First-principles data

According to transition-state theory on rev-vdW-DF2//r2SCAN+rVV10 (no better than guessing on published processes), the initial uptake of tetrakis(ethylmethylamido)hafnium after the inhibitor acetic acid (100 Pa; a layer with a one-molecule gap in each cell wherever it stays) on bare W(110) versus amorphous SiO2 with 4.1 OH per nm² (precursor at 10 Pa) (remark: this method missed its lab check on sticking probabilities; first steps on ideal surfaces, not a film's selectivity; one patch of a glass that a learned potential made; the slab has a lower form; this approach missed its lab check on selectivity; uptake on SiO2 is rough; uptake on W(110) is rough) has a decadic logarithm of the uptake rate ratio r(W(110))/r(SiO$_2$) at 150 °C of -24.0.